Simulation summary

When Cd<sub>4</sub>AgGaO<sub>6</sub> [No. 10] is calculated with PBEsol, the average distance from the Ag site to its 2 nearest neighbors is 2.334 Å. When InAg7O4 [C2/m] is calculated with PBE, the average distance from the Ag site to its 2 nearest neighbors is 2.093 Å.